First-principles data

With r2SCAN+rVV10 with HSE06 band edges, we obtain for the N_Se defect in In2Ag2SeS3 (C2, #5) an acceptor level (0/−) above Ev of 0.62 eV and an acceptor level (0/−) below Ec of 0.73 eV.

With DD-RSH-CAM, we obtain for the V_O defect in delafossite silver gallate (R-3m, #166) (remark: further charges may be stable) a double donor level (2+/+) above Ev of 1.43 eV, a double donor level (2+/+) below Ec of 1.21 eV, a donor level (+/0) above Ev of 1.97 eV and a donor level (+/0) below Ec of 0.66 eV.

With r2SCAN+rVV10 with HSE06 band edges, we obtain for Al on Zn's site in ZnMoTeO6 (P21212) (remark: further charges may be stable) a donor level (+/0) above Ev of 3.20 eV and a donor level (+/0) below Ec of 0.93 eV.

With HSE06 hybrid DFT, we obtain for the Li_Al–Ca_Al pair in 2H-aluminium nitride (remark: the host may rearrange around Ca_Al–Li_Al(+1)) a donor level (+/0) above Ev of 0.60 eV and a donor level (+/0) below Ec of 5.00 eV.

With PBE0, we obtain for the Ga_In–Al_In pair in bixbyite indium sesquioxide a donor level (+/0) above Ev of 1.05 eV.

With HSE06 hybrid DFT, we obtain for the N_O defect in spinel Sc2ZnO4 a donor level (+/0) above Ev of 1.48 eV, a donor level (+/0) below Ec of 3.40 eV, an acceptor level (0/−) above Ev of 2.09 eV and an acceptor level (0/−) below Ec of 2.78 eV.

With DD-RSH-CAM, we obtain for the O_F defect in rutile magnesium difluoride (P4_2/mnm, #136) (remark: further charges may be stable) an acceptor level (0/−) above Ev of 8.98 eV and an acceptor level (0/−) below Ec of 5.26 eV.

With r2SCAN with HSE06 band edges, we obtain for the V_Ca defect in Al2CaSr5O8F2 (Fmm2, #42) a double acceptor level (−/2−) above Ev of 1.48 eV and a double acceptor level (−/2−) below Ec of 4.52 eV.

With r2SCAN with HSE06 band edges, we obtain for Cu vacancy in CaCuN (P42/mmc) an acceptor level (0/−) above Ev of 0.08 eV and an acceptor level (0/−) below Ec of 1.31 eV.

With DD-RSH-CAM, we obtain for the Ta_Mo defect in 3R-molybdenum(IV) selenide an acceptor level (0/−) above Ev of 0.08 eV and an acceptor level (0/−) below Ec of 1.29 eV.

With r2SCAN with HSE06 band edges, we obtain for the Zr_Sc defect in ScBiO4 (Cmmm, #65) (remark: further charges may be stable) a donor level (+/0) above Ev of 1.74 eV and a donor level (+/0) below Ec of 0.01 eV.

Calculations on the vanadium self-interstitial in ScVO8Se2 (P2_1/c, #14) with r2SCAN with HSE06 band edges yield a transition level (5+/4+) above Ev of 0.52 eV, a transition level (5+/4+) below Ec of 3.43 eV, a transition level (4+/3+) above Ev of 1.10 eV, a transition level (4+/3+) below Ec of 2.85 eV, a triple donor level (3+/2+) above Ev of 1.24 eV and a triple donor level (3+/2+) below Ec of 2.72 eV.